First-principles data

Q: What does HSE06 give for Lu$_2$STe [R3m]?
A: The calculated bandgap is 0.00 eV.

Q: What does HSE06 give for F$_4$In$_2$Sn [I4/mmm]?
A: The calculated lowest direct bandgap is 2.792 eV.

Task: estimate the rMS-RPBEl result for GeO$_2$Sn [P2$_1$].
Answer: atomic volume 17.0 Å³ per atom

Task: estimate the PBE0 result for Pb2MgSnTe4 [R-3m].
Answer: calculated lowest direct bandgap 1.466 eV